Simulation summary

With PBE0-D3(BJ)//ωB97X-D3(BJ), we obtain for the gas-phase dissociative ionization e⁻ + BBr3(PMe3) → BBr3⁺ + PMe3 + 2 e⁻ (remark: not checked against measurements) a thermochemical threshold energy at 0 K of 11.88 eV. With PBE0-D3(BJ)//ωB97X-D3(BJ), we obtain for the gas-phase dissociative ionization e⁻ + ZnCpMe → ZnCp⁺ + CH3 + 2 e⁻ (remark: not checked against measurements) a thermochemical threshold energy at 0 K of 10.52 eV. Calculations on the electron-induced breakup of a free Ta(CF3)Cl4 molecule into structurally rearranged Ta(CF3)Cl3⁺, a neutral chlorine atom and 2 outgoing electrons with B2GP-PLYP-D3(BJ)//ωB97X-D3(BJ) (remark: not checked against measurements) yield a thermochemical threshold energy at 0 K of 10.43 eV. With r2SCAN-D4//ωB97X-D3(BJ), we obtain for the gas-phase dissociative ionization e⁻ + GaMe2(nPr) → GaMe(nPr)⁺ + CH3 + 2 e⁻ (remark: not checked against measurements) a thermochemical threshold energy at 0 K of 8.79 eV. With CCSD(T)//ωB97X-D3(BJ), we obtain for the gas-phase ion-pair formation e⁻ + SiEtCl → SiEt⁺ + Cl⁻ + e⁻ (remark: not checked against measurements) a thermochemical threshold energy at 0 K of 7.81 eV. With B2GP-PLYP-D3(BJ)//ωB97X-D3(BJ), we obtain for the gas-phase ion-pair formation e⁻ + SnF2I → SnFI⁺ + F⁻ + e⁻ (remark: not checked against measurements) a thermochemical threshold energy at 0 K of 8.67 eV. Calculations on the gas-phase ion-pair formation e⁻ + Te(SiMe3)Cl → Te(SiMe3)⁺ + Cl⁻ + e⁻ with PBE0-D3(BJ)//ωB97X-D3(BJ) (remark: not checked against measurements) yield a thermochemical threshold energy at 0 K of 6.99 eV. Calculations on the gas-phase dissociative ionization e⁻ + BMeF → BF⁺ + CH3 + 2 e⁻ with ωB97M-V//ωB97X-D3(BJ) (remark: not checked against measurements) yield a thermochemical threshold energy at 0 K of 13.13 eV. With PBE0-D3(BJ)//ωB97X-D3(BJ), we obtain for the dissociative (e,2e) reaction of gas-phase IrFCl3 leading to neutral IrCl3 and the F⁺ ion (remark: not checked against measurements) a thermochemical threshold energy at 0 K of 20.59 eV. With CCSD(T)//ωB97X-D3(BJ), we obtain for the gas-phase dissociative ionization e⁻ + GeH3Br → GeH3⁺ + Br + 2 e⁻ (remark: not checked against measurements) a thermochemical threshold energy at 0 K of 11.44 eV. Calculations on ion-pair production in the gas phase (e + TaO2Br → TaOBr⁺ + O⁻ + e) with CCSD(T)//ωB97X-D3(BJ) (remark: not checked against measurements) yield a thermochemical threshold energy at 0 K of 13.43 eV. With B2GP-PLYP-D3(BJ)//ωB97X-D3(BJ), we obtain for the gas-phase dissociative electron attachment e⁻ + HNEt2 → CH3CH2NHCH2⁻ + CH3 (parent molecule: diethylamine) (remark: not checked against measurements) a thermochemical threshold energy at 0 K of 3.80 eV. Calculations on the gas-phase ion-pair formation e⁻ + GaBr3(thf) → GaBr3⁻ + THF⁺ + e⁻ (thf: tetrahydrofuran) with PBE0-D3(BJ)//ωB97X-D3(BJ) (remark: not checked against measurements) yield a thermochemical threshold energy at 0 K of 8.09 eV. Calculations on the gas-phase dissociative ionization e⁻ + Ir(Me-amd)(C2H4) → Ir(Me-amd)⁺ + C2H4 + 2 e⁻ (Me-amd: N,N'-dimethylacetamidinato) with PBE0-D3(BJ)//ωB97X-D3(BJ) (remark: not checked against measurements) yield a thermochemical threshold energy at 0 K of 8.66 eV. With PBE0-D3(BJ)//ωB97X-D3(BJ), we obtain for the gas-phase dissociative electron attachment e⁻ + Ru(allyl)I(CO)2 → Ru(allyl)I(CO)⁻ + CO (remark: not checked against measurements) a thermochemical threshold energy at 0 K of -0.48 eV. Calculations on the gas-phase dissociative ionization e⁻ + Hf(EtCp)(NMe2)3 → Hf(EtCp)(NMe2)2 + NMe2⁺ + 2 e⁻ with ωB97M-V//ωB97X-D3(BJ) (remark: not checked against measurements; a ground state's spin is unsure; the ion is taken intact, though it has a lower isomer) yield a thermochemical threshold energy at 0 K of 12.73 eV. With B2GP-PLYP-D3(BJ)//ωB97X-D3(BJ), we obtain for ion-pair production in the gas phase (e + NiI(NH2) → Ni(NH2)⁺ + I⁻ + e) (remark: not checked against measurements) a thermochemical threshold energy at 0 K of 7.20 eV. Calculations on Ru(CO)⁺ formation from gas-phase RuI(CO) (e⁻ + RuI(CO) → Ru(CO)⁺ + I + 2e⁻) with B2GP-PLYP-D3(BJ)//ωB97X-D3(BJ) (remark: not checked against measurements; a ground state's spin is unsure) yield a thermochemical threshold energy at 0 K of 10.08 eV. Calculations on the gas-phase dissociative ionization e⁻ + SiCl3(NMe2) → SiCl2(NMe2)⁺ + Cl + 2 e⁻ with ωB97M-V//ωB97X-D3(BJ) (remark: not checked against measurements) yield a thermochemical threshold energy at 0 K of 11.36 eV. Calculations on the gas-phase dissociative electron attachment e⁻ + ScCp2 → ScCp + Cp⁻ with r2SCAN-D4//ωB97X-D3(BJ) (remark: not checked against measurements) yield a thermochemical threshold energy at 0 K of 2.65 eV. Calculations on dissociative electron capture by FeI to give Fe + I⁻ in the gas phase with PBE0-D3(BJ)//ωB97X-D3(BJ) (remark: not checked against measurements; a ground state's spin is unsure) yield a thermochemical threshold energy at 0 K of -0.55 eV. With B2GP-PLYP-D3(BJ)//ωB97X-D3(BJ), we obtain for the gas-phase ion-pair formation e⁻ + Zn(OMe) → Zn⁺ + OCH3⁻ + e⁻ (remark: not checked against measurements) a thermochemical threshold energy at 0 K of 8.98 eV. Calculations on the dissociative (e,2e) reaction of gas-phase MoBr(CO)3 leading to neutral Mo(CO)3 and the Br⁺ ion with r2SCAN-D4//ωB97X-D3(BJ) (remark: not checked against measurements) yield a thermochemical threshold energy at 0 K of 14.93 eV. Calculations on the gas-phase dissociative electron attachment e⁻ + GeF2(OH)2 → GeF2(OH) + OH⁻ with CCSD(T)//ωB97X-D3(BJ) (remark: not checked against measurements) yield a thermochemical threshold energy at 0 K of 2.81 eV.